{"formula": "Mg2CdZnO4", "sg": "P3m1", "case": "-1.2% biaxial strain in the (0001) plane", "xc": "optPBE-vdW", "mean atomic volume [Å³ per atom]": 13.2}
{"formula": "platinum vanadium sulfide Pt₂VS₆", "sg": "C2/m, monoclinic", "xc": "r2SCAN-L", "remark": "doubtful: it includes the strain energy of another functional's geometry", "formation enthalpy [eV/atom]": -0.56}